Simulation summary

Crystal & Method & Remark & Energy change of the surface reaction, each species adsorbed on its own [eV] \\
\hline
the reaction Al(C2H5)3* + CuCl* → Al(C2H5)3Cl* + Cu* on Al/Cu-terminated θ-CuAl2(101) & r2SCAN+rVV10//rev-vdW-DF2 & this method puts whole depositions too far uphill & 0.36 \\